Calculated properties

crystal; case; method; d(N–H), shorter of the two new bonds, product [Å]; longer new N-H bond, product-state length [Å]
β-Si3N4(10-10) with surface group densities of 4.5 nm⁻² for NH2 and 4.5 nm⁻² for NH; "etch step (*N)SiF3 + HF(g) → *NH + SiF4(g) (HF breaking the last Si-N back bond, with a neighbouring group of the surface as the proton's relay; once the site has reacted with 2 HF; the site also has a dative bond to *NH2), 1.32 nm² cell"; r²SCAN+rVV10; 1.01; 1.02